According to transition-state theory with Eckart tunneling on ωB97M-V//ωB97X-D3(BJ) (ωB97X-V for some structures), the ligand redistribution MoF6(g) + AlI3(g) → MoF5I(g) + AlFI2(g) (remark: not checked against measurements; overstated, as the saddle lies below the reactants) has a log10 of the reaction probability per collision (100 °C, high-pressure limit) of -4.7, a log10 of the reaction probability per collision (200 °C, high-pressure limit) of -4.8, a log10 of the reaction probability per collision (300 °C, high-pressure limit) of -4.8 and a log10 of the reaction probability per collision (400 °C, high-pressure limit) of -4.9.